{"formula": "ordered In₀.₇₅Ga₀.₂₅P", "sg": "P4̄3m, No. 215", "case": "gap: name G₀W₀ from r²SCAN gap 1.662 direct_gap 1.662, wavelength: 589", "xc": "Independent particles on r²SCAN's bands", "photon energy at α = 1 × 10⁴ cm⁻¹ [eV]": 1.70, "independent-particle refractive index in the long-wavelength limit": 3.00}
{"formula": "MgZn₂O₃", "sg": "R3m, No. 160", "case": "gap: 3.96, wavelength: 222", "xc": "Independent particles on r²SCAN's bands", "photon energy at α = 1 × 10⁴ cm⁻¹ [eV]": 3.97, "independent-particle refractive index in the long-wavelength limit": 1.77}